Computed values

Compound  Symmetry  Method  Result
AgCrBr4 (silver chromium bromide)  P2/m, no. 10  r2SCAN+U+rVV10  hole eff. mass (b direction) 0.72 mₑ; hole effective mass mh* normal to the (001) plane 3.1 mₑ; hole effective mass along a 13 mₑ
Cs5RbCl6 (cesium rubidium chloride)  C2/m, no. 12  r2SCAN+rVV10  mh* along [10−1] 2.8 mₑ; mh* along [101] 12 mₑ; hole eff. mass (b direction) 15 mₑ
Bi2MnGeS6  R3, no. 146  DFT (r2SCAN)  m* of holes parallel to the (001) plane 1.2 mₑ; mh* along c 0.95 mₑ
NaCrF6  Pnma  r2SCAN+U  hole eff. mass (b direction) 9.4 mₑ
KPb2F5 (potassium lead fluoride)  Cmcm, no. 63  DFT (r2SCAN)  hole effective mass along a 1.0 mₑ; mh* along c 1.3 mₑ; hole eff. mass (b direction) 18 mₑ
In3SeBr7  P3m1, no. 156  r2SCAN+rVV10  m* of holes parallel to the (001) plane 17 mₑ; mh* along c 1.9 mₑ
C12H16O4  P-1  r2SCAN+rVV10  hole effective mass along a direction 18° from [1−1−1] 8.1 mₑ; hole effective mass along a direction 21° from [1−11] 8.9 mₑ
yaroshevskite (Cu9V4O18Cl2)  -  DFT (r2SCAN)  hole effective mass along a 2.2 mₑ; m* of holes at 13° from the c-axis 45 mₑ
ordered CsLaTe1.5S0.5  P3m1, no. 156  r2SCAN+rVV10  m* of holes parallel to the (001) plane 0.67 mₑ
AgBi3S5 (silver bismuth sulfide)  C2/m, no. 12  DFT (r2SCAN)  hole eff. mass (b direction) 0.50 mₑ; hole effective mass perpendicular to the bc plane 0.72 mₑ; mh* along c 3.0 mₑ
Dy6CrSi2S14  P1, no. 1  DFT (r2SCAN)  valence-band hole effective mass at an angle of 6° to the reciprocal axis c* 8.0 mₑ; hole effective mass at 8° from the b axis 22 mₑ; effective mass of holes at 6° to the bc-plane normal 25 mₑ
Li3BrCl2  Fdd2  DFT (r2SCAN)  mh* along c 2.9 mₑ; hole effective mass along a 3.5 mₑ; hole eff. mass (b direction) 24 mₑ
RaLa2F8  C2/m  DFT (r2SCAN)  effective mass of holes at 6° to the a-axis 0.96 mₑ; valence-band hole effective mass at an angle of 6° to the reciprocal axis c* 12 mₑ; hole eff. mass (b direction) 48 mₑ
Ca7RhN6 (calcium rhodium nitride)  Ibam, no. 72  DFT (r2SCAN)  hole effective mass along a 1.5 mₑ; hole eff. mass (b direction) 12 mₑ
Sn3As2S6  P-3, no. 147  r2SCAN+rVV10  m* of holes parallel to the (001) plane 0.24 mₑ; mh* along c 0.30 mₑ
Cu(BF4)F  P4/n, no. 85  DFT (r2SCAN)  m* of holes parallel to the (001) plane 4.8 mₑ
CsUNbO6  P21/c  DFT (r2SCAN)  hole effective mass along a 5.6 mₑ; hole eff. mass (b direction) 15 mₑ
Rb3Fe(PO4)2  C2/m, no. 12  r2SCAN+U  valence-band hole effective mass at an angle of 19° to the reciprocal axis c* 4.1 mₑ; hole eff. mass (b direction) 5.2 mₑ; effective mass of holes at 19° to the a-axis 10 mₑ
KLaS2 (potassium lanthanum sulfide)  R-3m, no. 166  r2SCAN+rVV10  m* of holes parallel to the (001) plane 1.4 mₑ; mh* along c 4.0 mₑ
BaYCuSe3  Cmcm  r2SCAN+rVV10  hole effective mass along a 0.40 mₑ; mh* along c 1.1 mₑ; hole eff. mass (b direction) 1.4 mₑ
Ba2HfS4 (barium hafnium sulfide)  Pnma, no. 62  r2SCAN+rVV10  hole eff. mass (b direction) 0.60 mₑ; mh* along c 3.0 mₑ; hole effective mass along a 3.6 mₑ
PbAuAsO4  P2/c, no. 13  DFT (r2SCAN)  mh* along c 0.21 mₑ; hole eff. mass (b direction) 2.7 mₑ; hole effective mass perpendicular to the bc plane 7.1 mₑ
Li2Ni5O10 (lithium nickel oxide)  C2/m, no. 12  r2SCAN+U  effective mass of holes at 15° to the a-axis 1.3 mₑ; valence-band hole effective mass at an angle of 15° to the reciprocal axis c* 6.3 mₑ
NiRhTaO6 (nickel rhodium tantalum oxide)  P4_2nm, no. 102  r2SCAN+U  m* of holes parallel to the (001) plane 7.1 mₑ; mh* along c 2.1 mₑ